DFT (PBEsol) predicts that MoPtNi₂ (Pmm2) has a K_0 of 265 GPa.
PET-OMAD-S (machine-learned potential) gives BaMgNa₂V₂O₈ (P-3) a K_0 of 72 GPa.
optB88-vdW predicts that LuIr (P6₃/mmc) has a K_0 of 124 GPa.
DFT (PBEsol) predicts that Hg₆S₅Se (C2/m) has a K_0 of 79 GPa.